First-principles data

| crystal | space group | theory | density of states within about 0.4 eV of the Fermi level [states/eV per atom] | spin polarisation near the Fermi level [%] | largest spin moment on one atom [μB] |
|---|---|---|---|---|---|
| FeNi$_{5}$ | P2/m | PBEsol | 1.013 | -58.11 | 2.815 |